{"compound": "Zn at the Σ7 (321)[-111] symmetric tilt grain boundary in bcc Mo", "system": "substituting for Mo, 2.69 solute atoms per nm²", "method": "r2SCAN meta-GGA", "closest Zn-Mo approach [angstrom]": 2.52, "net Bader charge of the Zn solute atom [e]": -0.38, "segregation-induced normal expansion of the grain boundary, relative to the undecorated boundary [angstrom]": -0.11}